Compound	Case	Theory	Remark	Result
anatase TiO2:N,F (1 N and 1 F at O sites, 16-formula-unit cell)	lowest-energy atomic arrangement found, Pmm2 after optimization at zero stress, referred to ideal anatase axes a ≤ b	GGA-PBEsol	the same calculation in PBEsol on the r2SCAN+rVV10 structure missed its lab check	optical permittivity along a 6.81; optical permittivity along b 6.78; optical permittivity along c 6.29
bare a-InGaZnO4 surface	surface O atom (bonded to Ga, Zn and In, and to Zr of the adsorbate; 1.7 Å below the adsorbate-free surface's top heavy atom) beside intact adsorbed Zr(NMe2)4, 0.86 nm⁻² coverage	r2SCAN on r2SCAN+rVV10 geometries	one small patch, and a learned potential made the glass; partly dissociated, with a bond stretched by over 18%	Bader charge of O (ground state) -1.33 e; Bader charge of O (with the core hole, counting its charge) -0.83 e
Si/Ti-terminated Ti5Si3(0001) with adsorbed C2H4	-	rev-vdW-DF2	this method missed its lab check on binding energies; the program warned about an electronic state	harmonic free energy of adsorption at 10 Pa (200 °C) -0.73 eV; harmonic free energy of adsorption at 10 Pa (300 °C) -0.47 eV; harmonic free energy of adsorption at 10 Pa (400 °C) -0.21 eV
gas-phase dissociation MoCp2F2⁺ → MoCpF2⁺ + Cp	-	ωB97M-V//ωB97X-D3(BJ)	not checked against measurements; a ground state's spin is unsure	dissociation energy at 0 K 3.20 eV